Calculated properties

## TeS7 in P21/c
r2SCAN+rVV10 results
atomic volume: 28.1 Å^3/atom

## rhombohedral CaSn₂ intermetallic in R3̄m, #166
r2SCAN results
atomic volume: 31.5 Å^3/atom

## monoclinic Hf₃TiN₅ (hafnium titanium nitride) in C2/m, #12
r2SCAN results
atomic volume: 11.3 Å^3/atom

## monoclinic CuInO(AsO₄) in P2₁/c, #14
r2SCAN+rVV10 results
atomic volume: 12.1 Å^3/atom

## tetragonal Zr₂Ge (zirconium germanide) in I4/mcm, #140
r2SCAN results
atomic volume: 20.0 Å^3/atom

## tetragonal CuCoCr₂Te₆ (copper cobalt chromium telluride) in I4₁/amd, #141
r2SCAN+rVV10 results
atomic volume: 24.3 Å^3/atom

## triclinic CuAuGeSe₃ in P1̄, #2
r2SCAN+rVV10 results
atomic volume: 23.2 Å^3/atom

## Cd3Sb2S in P-6m2
rev-vdW-DF2 results
atomic volume: 30.6 Å^3/atom